Calculated properties

With DD-RSH-CAM, we obtain for a Zr-on-Si substitution (ZrSi) in silicon carbodiimide nitride (No. 41) (remark: this charge state isn't settled) a nearest-neighbor Zr-N distance (charge state +1) of 1.98 Å, a Zr dopant offset from the lattice site at q = +1 of 0.23 Å, a nearest-neighbor Zr-N distance (charge state 0) of 2.01 Å, a Zr dopant offset from the lattice site at q = 0 of 0.27 Å, a nearest-neighbor Zr-N distance (charge state -1) of 2.09 Å and a Zr dopant offset from the lattice site at q = -1 of 0.45 Å.

With HSE06 on r2SCAN geometries, we obtain for F-43m InP containing 6.1×10²⁰ cm⁻³ of Al_In defects (3.12% of In sites) (neutral dopants in a periodic supercell, lattice constants fixed at the undoped r2SCAN+rVV10 values, without SOC) (remark: this method missed its lab check) a calculated doping-induced change in the separation of the host-like conduction and valence band edges of 0.029 eV.